First-principles data

Task: estimate the HSE result for SiTe2 (Pa-3, no. 205) (remark: doubtful: it includes the strain energy of another functional's geometry).
Answer: energy relative to the 1T phase 217.9 meV/atom

Task: estimate the OFR2 result for 2H-TaTe2 (P63/mmc) (remark: doubtful: it includes the strain energy of another functional's geometry).
Answer: energy relative to the 1T phase -7.78 meV/atom

Task: estimate the r2SCAN+D3(BJ) result for VS2 (Pa-3, no. 205) (remark: doubtful: a missing or small moment may come from starting with too little spin, or none).
Answer: energy relative to the 1T phase 27.57 meV/atom

Q: What does LDA give for PtTe2 (Pa-3, no. 205) (remark: doubtful: it includes the strain energy of another functional's geometry)?
A: The energy relative to the 1T phase is 132.3 meV/atom.